First-principles data

compound	functional	remark	Re_Rh–V_Rh pair migration barrier along [001] [eV]	Re_Rh–V_Rh pair migration barrier along [1-20] [eV]	activation energy for migration of the Re interstitial or interstitialcy along [001] [eV]	activation energy for migration of the Re interstitial or interstitialcy along [1-20] [eV]
Re diffusion along the Σ5 (210)[001] symmetric tilt grain boundary in fcc Rh	PBEsol	the same calculation in r2SCAN missed its lab check	1.66	1.75	1.11	1.46